crystal & space group & method & computed bandgap energy [eV] & expt. \\
\hline
La$_2$(CN$_2$)$_3$ & #12 & hybrid DFT (HSE06) & 3.80 & - \\
CuHg$_2$Te$_3$ & #44 & r2SCAN+rVV10 & 0.00 & - \\
ZnC$_4$O$_4$·2H$_2$O & #15 & DD-RSH-CAM with spin-orbit coupling & 7.56 & - \\
La$_3$Ga$_2$Al$_9$ & #71 & DFT (r2SCAN) & 0.00 & - \\
Ti$_4$Pd & #139 & DFT (r2SCAN) & 0.00 & - \\
Mg$_2$Ir$_5$GeB$_2$ & #127 & DFT (r2SCAN) & 0.00 & - \\
RaGeS3 & P21/c & hybrid DFT (HSE06) & 3.51 & - \\
CdBeS$_2$ & #122 & hybrid DFT (HSE06) & 3.52 & - \\
Sc2CoCuSn2 & P3m1 & DFT (r2SCAN) & 0.00 & - \\
ordered Ba$_3$Sb$_{0.5}$P$_{1.5}$ & #11 & hybrid DFT (HSE06) & 1.09 & - \\
rock-salt ZrN & Fm-3m & DFT-PBEsol & 0.00 & band gap 0 eV (NaCl type, a metal, no gap) \\
YTa$_2$N$_4$ & #63 & DFT (r2SCAN) & 0.00 & - \\